First-principles data

1. monoclinic CsMnSe2 (C2/c): r²SCAN+rVV10 Pugh's ductility index (B/G) 2.19, P-wave velocity VP 2.39 km s⁻¹, shear sound velocity 1.27 km s⁻¹, Debye velocity 1.42 km s⁻¹, Debye characteristic temperature 133 K, glass limit of κ_lat 0.27 W/mK
2. V-phase Mg2Cu6Al5: r2SCAN (remark: metallic, and in good metals electrons carry most of the heat) Pugh's ductility index (B/G) 1.65, P-wave velocity VP 6.31 km s⁻¹, shear sound velocity 3.65 km s⁻¹, Debye velocity 4.05 km s⁻¹, Debye characteristic temperature 499 K, glass limit of κ_lat 1.3 W/mK
3. ScNbIr2Bi2 (Pmn21): r2SCAN Pugh's ductility index (B/G) 2.41, P-wave velocity VP 4.26 km s⁻¹, shear sound velocity 2.20 km s⁻¹, Debye velocity 2.46 km s⁻¹, Debye characteristic temperature 264 K, glass limit of κ_lat 0.62 W/mK
4. Ca2SnSe3 (Immm): r²SCAN+rVV10 Pugh's ductility index (B/G) 1.68, P-wave velocity VP 4.61 km s⁻¹, shear sound velocity 2.65 km s⁻¹, Debye velocity 2.95 km s⁻¹, Debye characteristic temperature 295 K, glass limit of κ_lat 0.62 W/mK